Relaxed structures from a DFT study of a C vacancy near the interface of SiO2 on 4H-SiC(1-100)

They can include metastable forms and reference structures, such as a clean host or a free molecule. Learned potentials proposed many of the starting structures, and made any amorphous part.

A periodic cell (C79H4O69Si112, charge +3, net moment 1 μB), relaxed in r2SCAN:
264
Lattice="12.3112 0 0 0 10.0772 0 -0.1149 0.7693 25.09" pbc="T T T"
Si 4.566 5.297 0.14
C 4.658 7.22 0.126
H 3.079 10.048 0.123
Si 7.656 5.216 0.192
C 7.808 7.147 0.201
C 1.537 7.219 0.215
Si 10.791 5.201 0.319
Si 1.524 5.325 0.295
C 10.776 7.118 0.343
C 6.117 4.602 1.038
Si 6.205 7.797 1.034
C 6.322 9.682 1.042
Si 0.035 2.684 1.118
Si 6.146 2.711 1.076
Si 9.246 2.737 1.055
Si 3.073 2.806 1.103
C 9.198 4.584 1.089
Si 3.106 7.786 1.106
C 12.222 9.666 1.133
C 0.018 4.574 1.15
C 3.076 4.7 1.164
Si 9.259 7.741 1.25
Si 0.021 7.791 1.155
C 3.099 9.659 1.151
Si 1.539 0.228 2.011
Si 4.667 0.237 1.963
C 1.565 2.115 2.005
C 4.614 2.124 1.963
C 7.735 2.083 1.954
C 10.747 2.078 1.973
Si 7.742 0.199 2.075
Si 10.754 0.192 2.097
C 6.184 7.141 2.831
Si 0.007 5.221 2.93
Si 6.137 5.234 2.858
Si 9.217 5.209 2.895
Si 3.081 5.271 2.929
C 0.005 7.125 2.913
C 3.09 7.16 2.894
C 9.241 7.113 2.962
Si 1.548 2.727 3.795
Si 4.615 2.728 3.769
Si 7.711 2.713 3.775
Si 10.76 2.71 3.789
C 1.543 4.615 3.821
C 4.618 4.617 3.787
C 7.679 4.599 3.767
C 10.76 4.597 3.787
Si 7.686 7.74 3.809
Si 10.792 7.736 3.835
Si 1.549 7.761 3.804
Si 4.635 7.768 3.764
C 7.72 9.632 3.815
C 10.762 9.628 3.834
C 1.532 9.651 3.783
C 4.649 9.659 3.75
C 6.165 2.093 4.644
Si 0.01 0.199 4.702
Si 3.088 0.2 4.665
Si 6.159 0.203 4.68
Si 9.239 0.192 4.732
C -0.007 2.093 4.67
C 3.083 2.096 4.669
C 9.235 2.086 4.687
Si 1.531 5.237 5.603
Si 4.612 5.239 5.57
Si 7.683 5.228 5.569
Si 10.761 5.227 5.583
C 1.535 7.132 5.587
C 4.622 7.137 5.553
C 7.69 7.123 5.575
C 10.773 7.119 5.597
Si 6.156 2.713 6.435
C 6.144 4.599 6.449
Si -0.013 2.712 6.463
Si 3.069 2.714 6.453
Si 9.234 2.712 6.476
C -0.022 4.6 6.484
C 3.074 4.605 6.483
C 9.226 4.599 6.468
Si -0.005 7.747 6.494
Si 9.23 7.745 6.48
Si 3.08 7.751 6.47
Si 6.153 7.752 6.461
C -0.007 9.636 6.478
C 3.075 9.64 6.452
C 6.161 9.642 6.455
C 9.238 9.635 6.493
C 1.519 2.084 7.339
C 4.617 2.086 7.308
C 7.689 2.086 7.34
Si 4.614 10.268 7.339
C 10.772 2.088 7.381
Si 1.532 10.267 7.363
Si 7.694 10.27 7.363
Si 10.776 10.266 7.39
Si 6.133 5.231 8.225
C 6.157 7.124 8.234
Si -0.032 5.228 8.275
Si 3.065 5.229 8.276
Si 9.22 5.231 8.256
C -0.024 7.119 8.281
C 3.072 7.124 8.263
C 9.224 7.122 8.258
Si 1.505 2.696 9.12
Si 4.605 2.71 9.069
Si 7.675 2.711 9.113
C 7.667 4.597 9.1
Si 4.631 7.737 9.136
Si 7.687 7.752 9.142
C 4.614 9.622 9.114
C 7.698 9.64 9.143
Si 10.778 2.708 9.172
C 1.498 4.587 9.152
C 4.62 4.599 9.166
C 10.735 4.598 9.212
Si 1.524 7.743 9.159
Si 10.743 7.741 9.18
C 1.516 9.63 9.153
C 10.773 9.632 9.176
C 3.069 2.049 9.913
C 6.124 2.077 9.959
C 9.211 2.079 10.018
Si 3.075 10.228 10.01
Si 6.144 10.268 9.994
C -0.002 2.088 10.107
Si -0.009 10.258 10.097
Si 9.239 10.262 10.053
Si 7.631 5.244 10.842
Si 1.484 5.232 10.928
C 1.515 7.122 10.947
C 4.666 7.121 10.929
C 7.684 7.137 10.932
Si 4.633 5.23 10.984
Si 10.74 5.239 11.018
C 10.71 7.131 10.998
Si 3.04 2.7 11.617
Si 6.048 2.688 11.704
Si 9.254 2.658 11.771
C 3.031 4.587 11.759
C 9.079 4.557 11.822
Si -0.033 7.739 11.845
Si 3.111 7.696 11.79
Si 6.176 7.799 11.832
C 3.083 9.568 11.8
C 6.151 9.687 11.772
Si -0.002 2.742 11.921
C 6.199 4.558 11.879
Si 9.18 7.804 11.883
C -0.021 9.608 11.911
C 9.241 9.685 11.858
C -0.054 4.631 11.951
C 4.519 2.094 12.611
C 1.615 2.038 12.653
C 7.584 2.119 12.658
C 10.735 2.078 12.725
Si 1.575 10.209 12.704
Si 4.596 10.277 12.669
Si 7.677 10.296 12.695
Si 10.777 10.28 12.848
O 8.707 4.899 13.172
O 3.28 6.922 13.244
O 12.19 7.068 13.347
Si 7.115 4.478 13.544
Si 2.974 5.333 13.475
O 6.382 7.455 13.455
O 8.966 7.522 13.512
H 10.662 2.498 13.738
Si 0.05 5.471 13.669
O 7.413 2.839 13.857
O 2.109 2.517 13.951
H 4.64 9.815 14.071
Si 3.748 2.77 14.155
O 1.546 5.24 14.218
O 1.716 9.714 14.235
O 7.618 9.682 14.205
O 3.988 4.397 14.351
Si 7.645 8.048 14.35
O 10.806 9.909 14.453
O 6.659 5.047 14.944
O 11.359 4.994 14.86
O 4.177 2.059 15.514
Si 1.738 9.037 15.699
O 2.735 7.748 15.763
O 7.597 7.74 15.938
Si 11.104 9.441 15.996
O 0.203 8.643 16.05
Si 11.242 4.614 16.437
O 5.047 6.391 16.446
Si 6.053 5.122 16.452
O 10.826 3.051 16.624
O 9.905 8.545 16.576
Si 3.94 7.489 16.834
O 2.291 10.137 16.765
Si 4.119 2.768 16.973
O 5.345 3.793 17.023
O 11.198 0.572 17.076
O 4.599 8.971 17.129
O 2.779 3.645 17.182
O 0.359 4.815 17.2
O 10.045 5.415 17.166
Si 8.46 8.275 17.244
O 7.346 5.156 17.398
Si 11.42 2.01 17.709
Si 3.58 10.102 17.76
Si 1.379 3.786 17.948
O 4.207 1.503 17.983
O 0.67 2.321 17.971
O 7.76 9.596 17.952
Si 8.734 5.477 18.107
O 3.201 7.029 18.209
O 8.592 7.095 18.393
O 10.738 2.247 19.217
O 3.131 9.521 19.209
O 8.868 4.317 19.321
O 1.641 4.228 19.477
Si 3.294 7.938 19.547
Si 8 10.127 19.49
O 9.589 9.763 19.601
O 7.877 1.732 19.858
O 4.794 7.705 20.105
Si 8.442 3.181 20.425
O 11.661 8.087 20.365
O 2.068 7.504 20.485
O 6.999 9.257 20.459
Si 10.654 9.305 20.723
Si 11.182 2.083 20.769
Si 1.095 4.304 20.985
Si 6.079 8.002 21.018
Si 0.599 7.31 21.107
O 11.546 10.633 21.08
O 0.317 5.715 21.179
O 6.925 6.613 21.177
O -0.022 3.122 21.257
O 9.665 2.46 21.635
O 7.776 4.128 21.586
O 9.621 9.022 21.93
O 2.379 4.078 21.974
Si 7.773 5.677 22.186
O 9.203 6.475 22.388
O 5.484 8.255 22.492
O 0.639 7.952 22.578
Si 9.335 7.96 23.075
O 2.987 9.057 23.115
Si 9.235 1.956 23.42
O 7.793 1.207 23.525
Si 2.76 4.506 23.485
Si 1.455 8.844 23.625
Si 4.538 8.95 23.575
O 5.155 10.484 23.637
O 10.53 1.055 23.749
O 4.116 5.42 23.729
O 7.268 5.548 23.725
O 0.788 10.349 23.663
O 1.488 5.444 23.894
O 7.966 8.353 23.911
H 10.754 5.605 23.987
O 10.623 8.225 24.037
Si 6.343 1.186 24.406
Si 12.005 1.103 24.512
O 9.197 3.155 24.503
O 2.892 3.263 24.558
O -0.043 2.711 24.72
O 6.042 2.769 24.673

A periodic cell (C79H4O69Si112, charge +4), relaxed in r2SCAN:
264
Lattice="12.3112 0 0 0 10.0772 0 -0.1149 0.7693 25.09" pbc="T T T"
Si 4.566 5.3 0.133
C 4.659 7.223 0.123
H 3.08 10.05 0.119
Si 7.655 5.218 0.185
C 1.538 7.221 0.212
C 7.809 7.151 0.194
Si 10.792 5.201 0.311
Si 1.525 5.327 0.288
C 10.776 7.119 0.338
Si 9.246 2.738 1.046
C 6.117 4.605 1.037
Si 6.204 7.802 1.027
C 6.323 9.686 1.038
Si 0.035 2.686 1.111
Si 6.146 2.714 1.069
Si 3.074 2.809 1.097
C 0.018 4.575 1.147
C 9.199 4.587 1.085
Si 0.023 7.794 1.148
Si 3.107 7.789 1.099
C 3.1 9.662 1.148
C 12.223 9.668 1.13
C 3.077 4.703 1.162
Si 9.259 7.744 1.245
Si 1.539 0.23 2.003
Si 4.669 0.24 1.955
C 1.565 2.117 2.002
C 4.615 2.127 1.961
C 7.735 2.087 1.951
C 10.747 2.081 1.97
Si 7.743 0.202 2.068
Si 10.753 0.195 2.089
Si 6.137 5.238 2.849
C 6.184 7.144 2.828
Si 0.007 5.224 2.921
Si 9.216 5.212 2.886
Si 3.081 5.274 2.922
C 0.005 7.128 2.911
C 3.091 7.163 2.892
C 9.241 7.115 2.959
C 4.649 9.662 3.748
Si 1.547 2.729 3.788
Si 4.615 2.73 3.762
Si 7.71 2.716 3.766
Si 10.759 2.712 3.78
C 1.543 4.617 3.818
C 4.619 4.62 3.787
C 7.679 4.603 3.765
C 10.76 4.599 3.783
Si 7.686 7.745 3.803
Si 10.791 7.74 3.829
Si 1.549 7.765 3.797
Si 4.636 7.772 3.758
C 7.72 9.636 3.813
C 10.762 9.631 3.831
C 1.533 9.655 3.781
C 6.165 2.097 4.642
Si 0.008 0.202 4.696
Si 3.088 0.203 4.659
Si 6.16 0.207 4.674
Si 9.238 0.196 4.726
C -0.008 2.096 4.667
C 3.083 2.099 4.668
C 9.235 2.089 4.684
Si 1.53 5.241 5.593
Si 4.611 5.243 5.563
Si 7.682 5.233 5.56
Si 10.76 5.231 5.573
C 1.535 7.135 5.586
C 4.622 7.14 5.552
C 7.69 7.127 5.574
C 10.773 7.122 5.595
Si 3.068 2.717 6.445
Si 6.155 2.717 6.428
Si -0.015 2.715 6.454
Si 9.232 2.715 6.466
C -0.022 4.603 6.482
C 3.074 4.607 6.482
C 6.146 4.603 6.451
C 9.227 4.602 6.466
Si -0.007 7.751 6.49
Si 3.079 7.755 6.467
Si 6.152 7.758 6.459
Si 9.229 7.75 6.477
C -0.007 9.64 6.477
C 3.075 9.644 6.452
C 6.161 9.647 6.455
C 9.237 9.639 6.492
C 1.519 2.087 7.338
C 4.618 2.09 7.31
C 7.69 2.09 7.339
Si 4.612 10.271 7.338
C 10.772 2.091 7.38
Si 1.53 10.269 7.362
Si 7.694 10.274 7.362
Si 10.774 10.269 7.389
Si 6.135 5.237 8.222
Si 9.22 5.238 8.246
C 6.158 7.128 8.235
Si -0.032 5.234 8.266
Si 3.065 5.233 8.27
C -0.024 7.122 8.28
C 3.073 7.127 8.264
C 9.224 7.126 8.257
Si 1.502 2.701 9.111
Si 4.605 2.716 9.066
Si 7.677 2.717 9.107
C 7.671 4.601 9.105
Si 4.631 7.741 9.14
Si 7.688 7.757 9.146
C 4.615 9.626 9.116
C 7.698 9.644 9.144
Si 10.775 2.713 9.162
C 1.497 4.589 9.153
C 4.623 4.603 9.168
C 10.736 4.599 9.212
Si 1.521 7.745 9.161
Si 10.742 7.746 9.182
C 1.515 9.632 9.154
C 10.772 9.634 9.177
C 3.067 2.051 9.917
C 6.127 2.079 9.962
C 9.211 2.077 10.021
Si 3.072 10.231 10.015
Si 6.144 10.271 10.002
C -0.002 2.088 10.109
Si -0.012 10.257 10.103
Si 9.238 10.265 10.061
Si 7.643 5.256 10.846
Si 1.482 5.237 10.927
C 1.513 7.124 10.947
C 4.667 7.126 10.933
C 7.685 7.142 10.933
Si 4.638 5.234 10.985
Si 10.736 5.249 11.01
C 10.71 7.133 10.995
Si 3.042 2.714 11.614
Si 6.051 2.697 11.701
Si 9.253 2.674 11.767
C 9.089 4.549 11.823
C 3.032 4.593 11.761
Si 3.105 7.697 11.795
Si 6.177 7.801 11.841
C 3.082 9.575 11.801
C 6.148 9.688 11.778
Si -0.012 2.748 11.91
C 6.212 4.558 11.883
Si -0.038 7.736 11.851
Si 9.178 7.805 11.893
C -0.024 9.606 11.915
C 9.238 9.685 11.863
C 12.255 4.628 11.953
C 4.519 2.098 12.61
C 1.627 2.033 12.674
C 7.588 2.105 12.685
C 10.733 2.067 12.736
Si 1.563 10.198 12.723
Si 4.594 10.28 12.678
Si 7.672 10.294 12.72
Si 10.772 10.274 12.867
O 8.718 4.9 13.18
O 3.275 6.927 13.247
O 12.186 7.062 13.348
Si 2.973 5.34 13.483
O 6.384 7.449 13.458
O 8.967 7.522 13.517
Si 7.137 4.479 13.559
H 10.668 2.496 13.746
Si 0.042 5.467 13.681
O 7.391 2.83 13.866
O 2.11 2.503 13.954
H 4.633 9.823 14.081
Si 3.755 2.777 14.166
O 1.543 5.23 14.215
O 1.715 9.696 14.242
O 7.613 9.67 14.22
O 3.987 4.402 14.35
Si 7.645 8.035 14.365
O 10.807 9.9 14.462
O 6.66 5.045 14.949
O 11.353 4.984 14.862
O 4.182 2.057 15.514
Si 1.737 9.023 15.715
O 2.734 7.734 15.768
O 7.596 7.724 15.948
Si 11.103 9.431 16.012
O 0.2 8.631 16.054
Si 11.24 4.606 16.445
O 5.046 6.383 16.447
Si 6.056 5.118 16.463
O 10.824 3.042 16.625
O 9.899 8.536 16.577
Si 3.94 7.48 16.844
O 2.292 10.131 16.767
Si 4.122 2.761 16.983
O 5.348 3.785 17.023
O 11.2 0.565 17.082
O 4.597 8.963 17.13
O 2.779 3.636 17.176
O 0.362 4.808 17.194
O 10.045 5.41 17.169
Si 8.457 8.267 17.256
O 7.349 5.15 17.404
Si 11.42 2.005 17.715
Si 3.58 10.092 17.767
Si 1.38 3.78 17.949
O 4.209 1.493 17.984
O 0.67 2.316 17.97
O 7.757 9.59 17.954
Si 8.736 5.471 18.117
O 3.201 7.02 18.215
O 8.593 7.089 18.403
O 10.737 2.244 19.22
O 3.128 9.512 19.213
O 8.871 4.312 19.327
O 1.642 4.225 19.475
Si 8.001 10.124 19.492
Si 3.294 7.929 19.554
O 9.59 9.759 19.597
O 7.878 1.727 19.86
O 4.796 7.701 20.107
Si 8.44 3.176 20.427
O 11.661 8.081 20.362
O 2.069 7.497 20.493
O 7.001 9.253 20.462
Si 10.655 9.301 20.719
Si 11.185 2.078 20.77
Si 1.094 4.3 20.983
Si 6.082 7.998 21.017
Si 0.596 7.304 21.106
O 11.547 10.628 21.081
O 0.315 5.71 21.18
O 6.928 6.609 21.175
O -0.02 3.116 21.259
O 9.665 2.455 21.641
O 7.776 4.122 21.591
O 9.621 9.02 21.926
O 2.381 4.074 21.97
Si 7.773 5.672 22.183
O 9.202 6.471 22.394
O 5.489 8.251 22.494
O 0.634 7.948 22.578
Si 9.334 7.959 23.069
O 2.987 9.055 23.112
Si 9.236 1.958 23.41
O 7.794 1.209 23.522
Si 2.762 4.504 23.478
Si 1.454 8.844 23.616
Si 4.539 8.952 23.567
O 5.154 10.485 23.634
O 4.117 5.419 23.727
O 7.263 5.547 23.724
O 0.79 10.35 23.661
O 10.528 1.054 23.752
O 1.49 5.442 23.892
O 7.967 8.356 23.91
H 10.757 5.604 23.98
O 10.62 8.228 24.036
Si 6.344 1.189 24.396
Si 12.005 1.104 24.504
O 9.198 3.156 24.5
O 2.894 3.264 24.557
O -0.041 2.712 24.716
O 6.041 2.772 24.67

A periodic cell (C79H4O69Si112, charge +1, net moment 1 μB), relaxed in r2SCAN:
264
Lattice="12.3112 0 0 0 10.0772 0 -0.1149 0.7693 25.09" pbc="T T T"
Si 4.58 5.323 0.137
C 4.672 7.249 0.122
H 3.09 10.067 0.114
Si 7.662 5.21 0.165
C 7.801 7.097 0.17
C 1.542 7.249 0.212
Si 10.808 5.187 0.292
Si 1.53 5.352 0.29
C 10.794 7.068 0.316
C 6.121 4.617 1.022
Si 6.247 7.816 1.022
C 6.407 9.702 1.042
Si 0.041 2.706 1.121
Si 6.163 2.731 1.079
Si 3.083 2.821 1.095
Si 9.255 2.767 1.075
C 0.038 4.588 1.138
C 9.208 4.601 1.072
C 3.086 4.72 1.15
Si -0.004 7.81 1.141
Si 3.116 7.811 1.1
C 3.109 9.683 1.144
C 12.159 9.687 1.131
Si 9.264 7.739 1.194
Si 4.705 0.25 1.95
C 4.625 2.139 1.949
Si 1.519 0.24 1.996
C 1.575 2.128 1.992
C 7.732 2.137 1.956
C 10.773 2.137 1.975
Si 7.913 0.242 2.054
Si 10.609 0.244 2.075
Si 6.155 5.254 2.844
C 6.199 7.159 2.818
Si 0.013 5.241 2.916
Si 9.229 5.23 2.883
Si 3.092 5.289 2.918
C 0.011 7.144 2.9
C 9.253 7.113 2.94
C 3.101 7.178 2.882
Si 4.652 7.786 3.748
C 4.664 9.675 3.735
Si 1.556 2.742 3.782
Si 4.628 2.743 3.756
Si 7.718 2.736 3.761
Si 10.776 2.735 3.777
C 1.554 4.633 3.805
C 4.631 4.634 3.771
C 7.69 4.62 3.758
C 10.773 4.617 3.779
Si 1.553 7.78 3.787
Si 7.713 7.764 3.785
Si 10.787 7.761 3.811
C 1.537 9.668 3.767
C 7.742 9.652 3.804
C 10.763 9.65 3.821
Si 3.098 0.217 4.642
C 6.175 2.109 4.631
Si 0.006 0.215 4.679
Si 6.185 0.216 4.656
Si 9.25 0.207 4.725
C 0.005 2.11 4.658
C 3.094 2.113 4.654
C 9.247 2.106 4.674
C 4.635 7.154 5.537
Si 1.541 5.255 5.587
Si 4.626 5.256 5.555
Si 7.697 5.25 5.554
Si 10.772 5.25 5.568
C 7.704 7.144 5.56
C 10.783 7.142 5.581
C 1.545 7.151 5.57
Si -0.004 2.731 6.449
Si 3.082 2.731 6.438
Si 6.169 2.728 6.419
C 6.157 4.616 6.432
Si 6.169 7.771 6.445
C 3.085 9.658 6.431
C 6.173 9.659 6.438
Si 9.245 2.731 6.461
C -0.009 4.62 6.467
C 3.087 4.622 6.465
C 9.239 4.619 6.453
Si 0.003 7.768 6.477
Si 3.091 7.768 6.451
Si 9.242 7.766 6.469
C 0.002 9.657 6.461
C 9.249 9.655 6.489
C 1.531 2.103 7.323
C 4.628 2.102 7.29
C 7.7 2.103 7.325
Si 1.54 10.285 7.343
Si 4.626 10.283 7.318
C 10.784 2.111 7.368
Si 7.705 10.286 7.352
Si 10.786 10.288 7.378
Si 6.15 5.245 8.21
Si 9.235 5.248 8.243
C 3.084 7.14 8.243
C 6.17 7.139 8.217
C 9.238 7.141 8.245
Si -0.023 5.246 8.26
Si 3.08 5.244 8.26
C -0.012 7.14 8.264
Si 1.514 2.715 9.104
Si 4.623 2.723 9.055
Si 7.69 2.726 9.103
C 1.513 4.607 9.133
C 4.634 4.612 9.146
C 7.681 4.614 9.081
Si 1.535 7.761 9.139
Si 4.645 7.751 9.118
Si 7.701 7.767 9.131
C 1.526 9.649 9.133
C 4.623 9.636 9.092
C 7.707 9.653 9.128
Si 10.778 2.731 9.166
C 10.753 4.623 9.192
Si 10.757 7.765 9.168
C 10.783 9.655 9.161
C 3.081 2.065 9.891
C 6.135 2.088 9.943
C 9.222 2.097 10.005
Si 3.086 10.244 9.987
Si 6.153 10.28 9.978
Si 9.243 10.29 10.04
C 0.011 2.112 10.088
Si -0.001 10.283 10.078
Si 7.664 5.25 10.835
Si 1.499 5.249 10.91
C 1.53 7.141 10.926
C 4.678 7.127 10.908
C 7.7 7.15 10.918
Si 4.665 5.234 10.968
Si 10.734 5.27 11.008
C 10.729 7.163 10.981
Si 3.057 2.713 11.595
Si 6.086 2.689 11.703
C 3.05 4.601 11.736
C 6.155 9.685 11.748
Si 9.225 2.699 11.781
C 9.134 4.575 11.768
Si 3.127 7.709 11.765
Si -0.021 7.766 11.82
Si 6.188 7.811 11.809
C 3.091 9.582 11.778
C 9.242 9.707 11.842
Si 0.003 2.766 11.907
C 6.224 4.564 11.855
C -0.034 4.659 11.926
Si 9.193 7.83 11.865
C -0.01 9.634 11.894
C 1.628 2.061 12.627
C 4.532 2.102 12.586
C 7.62 2.122 12.624
Si 4.608 10.287 12.64
C 10.752 2.107 12.703
Si 1.585 10.235 12.674
Si 7.662 10.332 12.671
Si 10.775 10.316 12.818
O 8.713 4.952 13.147
O 3.293 6.936 13.223
O 12.215 7.093 13.327
Si 2.994 5.343 13.447
O 6.39 7.478 13.437
Si 7.17 4.455 13.528
O 8.986 7.567 13.501
Si 0.074 5.493 13.633
H 10.684 2.518 13.72
O 2.128 2.535 13.931
O 7.327 2.839 13.878
H 4.642 9.825 14.044
Si 3.771 2.78 14.121
O 1.567 5.259 14.198
O 1.729 9.742 14.213
O 7.61 9.708 14.186
O 4.003 4.41 14.335
Si 7.653 8.076 14.318
O 10.821 9.931 14.431
O 11.39 5.024 14.84
O 6.687 5.092 14.909
O 4.176 2.072 15.495
O 2.754 7.773 15.743
Si 1.754 9.06 15.668
O 7.615 7.767 15.914
O 0.221 8.663 16.031
Si 11.122 9.463 15.963
Si 11.267 4.638 16.408
Si 6.08 5.142 16.402
O 5.066 6.411 16.431
O 10.858 3.073 16.599
O 9.929 8.571 16.567
O 2.306 10.156 16.744
Si 3.961 7.512 16.808
Si 4.139 2.794 16.941
O 5.367 3.814 16.985
O 11.229 0.593 17.05
O 10.066 5.431 17.139
O 4.619 8.995 17.107
O 2.807 3.68 17.176
O 0.377 4.84 17.191
Si 8.477 8.293 17.215
O 7.359 5.174 17.375
Si 11.451 2.03 17.681
Si 3.599 10.128 17.731
O 0.701 2.344 17.948
Si 1.402 3.813 17.933
O 7.777 9.609 17.935
O 4.223 1.53 17.959
Si 8.75 5.492 18.076
O 3.22 7.058 18.186
O 8.612 7.111 18.366
O 10.768 2.264 19.186
O 3.154 9.55 19.186
O 8.893 4.328 19.286
O 1.66 4.252 19.465
Si 3.314 7.966 19.524
Si 8.017 10.143 19.471
O 9.606 9.782 19.586
O 7.892 1.747 19.825
O 4.81 7.73 20.085
Si 8.466 3.195 20.397
O 11.682 8.115 20.35
O 7.013 9.274 20.441
O 2.084 7.534 20.458
Si 11.191 2.11 20.747
Si 10.666 9.326 20.715
Si 1.111 4.33 20.973
Si 6.088 8.025 21.013
Si 0.619 7.342 21.097
O 11.555 10.659 21.062
O -0.006 3.147 21.23
O 0.338 5.746 21.16
O 6.923 6.631 21.173
O 7.772 4.145 21.536
O 9.681 2.498 21.584
O 9.629 9.024 21.907
O 2.391 4.108 21.965
Si 7.779 5.682 22.169
O 9.21 6.478 22.356
O 5.478 8.295 22.473
O 0.667 7.987 22.56
Si 9.343 7.961 23.061
O 2.997 9.094 23.114
Si 9.236 1.967 23.439
O 7.799 1.221 23.494
Si 2.77 4.538 23.483
Si 1.465 8.875 23.632
Si 4.548 8.979 23.582
O 5.168 10.51 23.644
O 10.544 1.077 23.703
O 4.127 5.45 23.716
O 7.283 5.506 23.698
O 0.791 10.376 23.664
O 1.499 5.48 23.88
O 7.967 8.339 23.878
H 10.767 5.537 23.972
O 10.637 8.217 24.006
Si 6.367 1.198 24.421
Si 11.997 1.119 24.52
O 9.201 3.157 24.515
O 2.9 3.289 24.544
O -0.044 2.729 24.717
O 6.062 2.784 24.672
